Computed values

| Formula | Symmetry | Case | Functional | Remark | Result |
|---|---|---|---|---|---|
| HfCl₄ on the clean rutile SnO₂(110) surface | - | molecularly adsorbed at 0.78 per nm² | RPBE-D3//r2SCAN+rVV10 | not checked against measurements; partly dissociated, with a bond stretched by over 18%; depends on the slab's thickness; at best metastable, as a reacted form is lower in r2SCAN+rVV10 | ΔE_ads (negative means binding) -2.39 eV |
| amorphous indium-gallium oxide (1:2 In:Ga) | - | Ga atom (bonded to 4 O; 3.28 Å from the defect) at an O vacancy holding one H (charge +1; as H on metal; the missing O was bonded to 4 In; nearest metals In at 2.1 Å, In at 2.2 Å, In at 2.3 Å, Ga at 3.3 Å and In at 3.6 Å) | HSE06 on r2SCAN geometries | such values missed their lab check; a learned potential made the glass | ⁷¹Ga quadrupole coupling constant (C_Q) 4.5 MHz |
| electron-impact fragmentation of RuCl₂(OH) gas into the cation RuCl(OH)⁺ and the atomic anion Cl⁻ | - | - | PBE0-D3(BJ)//ωB97X-D3(BJ) | not checked against measurements; a ground state's spin is unsure | thermochemical threshold at 0 K 8.27 eV |
| Al13 Ba7 | P-3m1, no. 164 | cell and coordinates from the r²SCAN meta-GGA | r2SCAN + Boltzmann transport with a constant mean free path | this method missed its lab check; a component's sign depends on the scattering that is assumed; so anisotropic that a polycrystal's value can lie far from the mean | ordinary low-field Hall coefficient RH for B ∥ a at 295 K (negative for electrons) 8.56 ×10⁻¹⁰ m³/C; ordinary weak-field Hall coefficient at 295 K with the field along the c axis (negative for electron-like carriers) 1.70 ×10⁻¹⁰ m³/C; direction-averaged initial slope dρ_H/dB of the ordinary Hall resistivity at 295 K (negative if electron-like) 6.28 ×10⁻¹⁰ m³/C |